Calculated properties

When P63/mmc La(0001) on P63/mmc MoS2(0001) is calculated with r2SCAN+rVV10 with HSE06 band edges (remark: this method failed a lab check: a barrier's change between two metals on one substrate), the electron barrier is 0.49 eV and the hole barrier is 0.95 eV. We ran r2SCAN+rVV10 with HSE06 band edges on I4/mcm Fe2B(101) on P-3m1 La2O2Se(01-11) (remark: this method failed a lab check: a barrier's change between two metals on one substrate) and found that its electron barrier is 1.29 eV and its hole barrier is 1.97 eV. We ran r2SCAN with HSE06 band edges on the LaPd3/Ge (110) interface (remark: this method failed its lab check) and found that its electron barrier is 0.48 eV and its hole barrier is 0.17 eV. When YIn on BAs(001) is calculated with r2SCAN with HSE06 band edges (remark: this method failed its lab check), the electron barrier is 1.30 eV and the hole barrier is 0.46 eV.